With r2SCAN, we obtain for PdPt6Sb (P4/mmm) an absolute value of the nuclear quadrupole coupling constant of antimony of 35.5 MHz and a Sb NQR frequency ν_NQR (highest line) of 10.7 MHz.

With r2SCAN+rVV10, we obtain for K2U2ZrS6 (C2/m) an absolute value of the nuclear quadrupole coupling constant of zirconium of 4.37 MHz and a Zr NQR frequency ν_NQR (highest line) of 1.25 MHz.

Calculations on Ca2GdRuO6 (Pc) with r2SCAN yield an absolute value of the nuclear quadrupole coupling constant of ruthenium of 26.5 MHz and a Ru NQR frequency ν_NQR (highest line) of 7.58 MHz.

With r2SCAN, we obtain for La2CuAu3Ga4 (P-4m2) an absolute value of the nuclear quadrupole coupling constant of copper of 2.05 MHz and a Cu NQR frequency ν_NQR (highest line) of 1.02 MHz.

With r2SCAN, we obtain for BaMg4Pd (Pmma) an absolute value of the nuclear quadrupole coupling constant of palladium of 66.4 MHz and a Pd NQR frequency ν_NQR (highest line) of 17.8 MHz.

With r2SCAN+rVV10, we obtain for VS2Cl2 (C2/m) an absolute value of the nuclear quadrupole coupling constant of chlorine of 24.7 MHz and a Cl NQR frequency ν_NQR (highest line) of 13.7 MHz.

Calculations on CsGeBrF2 (P21/m) with r2SCAN+rVV10 yield an absolute value of the nuclear quadrupole coupling constant of germanium of 82.0 MHz, a Ge NQR frequency ν_NQR (highest line) of 13.5 MHz, a Vzz(Br) of 22.5 ×10²¹ V/m², a Br quadrupolar asymmetry parameter ηQ of 0.04, an absolute value of the nuclear quadrupole coupling constant of bromine of 168 MHz and a Br NQR frequency ν_NQR (highest line) of 84.0 MHz.

With r2SCAN+rVV10, we obtain for Sr3Cu (P63/mcm) an absolute value of the nuclear quadrupole coupling constant of copper of 5.87 MHz and a Cu NQR frequency ν_NQR (highest line) of 2.94 MHz.

With r2SCAN+rVV10, we obtain for AgPb(BF4)F2 (P1) an absolute value of the nuclear quadrupole coupling constant of boron of 0.035 MHz and a B NQR frequency ν_NQR (highest line) of 0.018 MHz.

With r2SCAN, we obtain for Sc2Pd3Si (P63/mmc) an absolute value of the nuclear quadrupole coupling constant of palladium of 106 MHz, a Pd NQR frequency ν_NQR (highest line) of 31.6 MHz, a Vzz(Si) of -0.97 ×10²¹ V/m² and a Si quadrupolar asymmetry parameter ηQ of 0.00.

Calculations on Cr(BF4)F (C2/c) with r2SCAN+U yield an absolute value of the nuclear quadrupole coupling constant of boron of 0.400 MHz and a B NQR frequency ν_NQR (highest line) of 0.230 MHz.

Calculations on Li2B2O4(OH)4 (P21/c) with r2SCAN+rVV10 yield an absolute value of the nuclear quadrupole coupling constant of boron of 0.440 MHz and a B NQR frequency ν_NQR (highest line) of 0.226 MHz.

Calculations on double perovskite LiLa2RuO6 with r2SCAN yield an absolute value of the nuclear quadrupole coupling constant of lanthanum of 50.8 MHz, a La NQR frequency ν_NQR (highest line) of 10.5 MHz, a Vzz(Ru) of -0.79 ×10²¹ V/m², a Ru quadrupolar asymmetry parameter ηQ of 0.48, an absolute value of the nuclear quadrupole coupling constant of ruthenium of 8.79 MHz and a Ru NQR frequency ν_NQR (highest line) of 2.53 MHz.

With r2SCAN, we obtain for defect pyrochlore NaSbO3 an absolute value of the nuclear quadrupole coupling constant of antimony of 10.9 MHz, a Sb NQR frequency ν_NQR (highest line) of 3.26 MHz, a Vzz(O) of 10.0 ×10²¹ V/m², an O quadrupolar asymmetry parameter ηQ of 0.85, an absolute value of the nuclear quadrupole coupling constant of oxygen of 6.20 MHz and an O NQR frequency ν_NQR (highest line) of 1.68 MHz.

With r2SCAN+rVV10, we obtain for Cs2KGaAs2 (Ibam) an absolute value of the nuclear quadrupole coupling constant of potassium of 5.31 MHz, a K NQR frequency ν_NQR (highest line) of 2.82 MHz, a Vzz(Ga) of -0.73 ×10²¹ V/m², a Ga quadrupolar asymmetry parameter ηQ of 0.98, an absolute value of the nuclear quadrupole coupling constant of gallium of 3.01 MHz and a Ga NQR frequency ν_NQR (highest line) of 1.73 MHz.

With r2SCAN, we obtain for Ba2Pd6GeSb (C2/m) an absolute value of the nuclear quadrupole coupling constant of germanium of 55.8 MHz, a Ge NQR frequency ν_NQR (highest line) of 9.19 MHz, a Vzz(Sb) of 8.29 ×10²¹ V/m², a Sb quadrupolar asymmetry parameter ηQ of 0.56, an absolute value of the nuclear quadrupole coupling constant of antimony of 109 MHz and a Sb NQR frequency ν_NQR (highest line) of 31.0 MHz.

Calculations on SrLaIn6 (P4/mmm) with r2SCAN yield an absolute value of the nuclear quadrupole coupling constant of lanthanum of 3.70 MHz and a La NQR frequency ν_NQR (highest line) of 0.793 MHz.

With r2SCAN, we obtain for Sc3Zr3FeSb2 (P-62m) an absolute value of the nuclear quadrupole coupling constant of zirconium of 12.5 MHz, a Zr NQR frequency ν_NQR (highest line) of 3.76 MHz, a Vzz(Fe) of -3.04 ×10²¹ V/m², a Fe quadrupolar asymmetry parameter ηQ of 0.00, a Vzz(Sb) of 1.23 ×10²¹ V/m² and a Sb quadrupolar asymmetry parameter ηQ of 0.00.

With r2SCAN, we obtain for LaCo2BC (Cmcm) an absolute value of the nuclear quadrupole coupling constant of cobalt of 27.0 MHz, a Co NQR frequency ν_NQR (highest line) of 5.62 MHz, a Vzz(B) of 0.63 ×10²¹ V/m², a B quadrupolar asymmetry parameter ηQ of 0.65, an absolute value of the nuclear quadrupole coupling constant of boron of 0.621 MHz and a B NQR frequency ν_NQR (highest line) of 0.332 MHz.

With r2SCAN, we obtain for BaMoTeO5F2 (P21/c) an absolute value of the nuclear quadrupole coupling constant of molybdenum of 2.53 MHz, a Mo NQR frequency ν_NQR (highest line) of 0.710 MHz, a Vzz(Te) of -48.3 ×10²¹ V/m² and a Te quadrupolar asymmetry parameter ηQ of 0.13.

Calculations on Zr2GeC MAX phase (P63/mmc) with r2SCAN yield an absolute value of the nuclear quadrupole coupling constant of germanium of 103 MHz, a Ge NQR frequency ν_NQR (highest line) of 17.2 MHz, a Vzz(C) of 0.10 ×10²¹ V/m² and a C quadrupolar asymmetry parameter ηQ of 0.00.

Calculations on CsCoZrSe3 (P21/m) with r2SCAN+rVV10 yield an absolute value of the nuclear quadrupole coupling constant of cobalt of 25.5 MHz, a Co NQR frequency ν_NQR (highest line) of 5.46 MHz, a Vzz(Zr) of -2.22 ×10²¹ V/m², a Zr quadrupolar asymmetry parameter ηQ of 0.37, an absolute value of the nuclear quadrupole coupling constant of zirconium of 9.46 MHz and a Zr NQR frequency ν_NQR (highest line) of 2.77 MHz.

Calculations on HfZrCS (P63mc) with r2SCAN yield an absolute value of the nuclear quadrupole coupling constant of zirconium of 2.89 MHz, a Zr NQR frequency ν_NQR (highest line) of 0.867 MHz, a Vzz(C) of 0.42 ×10²¹ V/m², a C quadrupolar asymmetry parameter ηQ of 0.00, a Vzz(S) of 2.87 ×10²¹ V/m² and a S quadrupolar asymmetry parameter ηQ of 0.00.

With r2SCAN, we obtain for Hf3Ir3GaGe2 (P-62m) an absolute value of the nuclear quadrupole coupling constant of gallium of 32.7 MHz, a Ga NQR frequency ν_NQR (highest line) of 16.3 MHz, a Vzz(Ge) of -1.95 ×10²¹ V/m², a Ge quadrupolar asymmetry parameter ηQ of 0.00, an absolute value of the nuclear quadrupole coupling constant of germanium of 9.25 MHz and a Ge NQR frequency ν_NQR (highest line) of 1.54 MHz.

Calculations on CaCoGa3 (Pnma) with r2SCAN yield an absolute value of the nuclear quadrupole coupling constant of cobalt of 14.8 MHz and a Co NQR frequency ν_NQR (highest line) of 3.11 MHz.

Calculations on MgZrInGa (Pmmm) with r2SCAN yield an absolute value of the nuclear quadrupole coupling constant of zirconium of 2.36 MHz, a Zr NQR frequency ν_NQR (highest line) of 0.682 MHz, a Vzz(In) of 13.5 ×10²¹ V/m², an In quadrupolar asymmetry parameter ηQ of 0.93, an absolute value of the nuclear quadrupole coupling constant of indium of 253 MHz and an In NQR frequency ν_NQR (highest line) of 39.0 MHz.

With r2SCAN+rVV10, we obtain for CsCdAsBr6 (P312) an absolute value of the nuclear quadrupole coupling constant of bromine of 184 MHz and a Br NQR frequency ν_NQR (highest line) of 105 MHz.

Calculations on Cs2TiSeS2 (Cmcm) with r2SCAN+rVV10 yield an absolute value of the nuclear quadrupole coupling constant of titanium of 14.7 MHz, a Ti NQR frequency ν_NQR (highest line) of 3.06 MHz, a Vzz(Se) of -0.73 ×10²¹ V/m², a Se quadrupolar asymmetry parameter ηQ of 0.19, a Vzz(S) of -1.85 ×10²¹ V/m² and a S quadrupolar asymmetry parameter ηQ of 0.91.

With r2SCAN, we obtain for HfCrAl4 (Pmma) an absolute value of the nuclear quadrupole coupling constant of chromium of 3.86 MHz and a Cr NQR frequency ν_NQR (highest line) of 2.18 MHz.

Calculations on HfTi2NiPd3As4 (Pm) with r2SCAN yield an absolute value of the nuclear quadrupole coupling constant of nickel of 9.48 MHz and a Ni NQR frequency ν_NQR (highest line) of 5.09 MHz.

Calculations on MgVPd14 (P4/mmm) with r2SCAN yield an absolute value of the nuclear quadrupole coupling constant of vanadium of 1.50 MHz and a V NQR frequency ν_NQR (highest line) of 0.322 MHz.

With r2SCAN+U, we obtain for NaCaFeF6 (P321) an absolute value of the nuclear quadrupole coupling constant of calcium of 0.801 MHz and a Ca NQR frequency ν_NQR (highest line) of 0.167 MHz.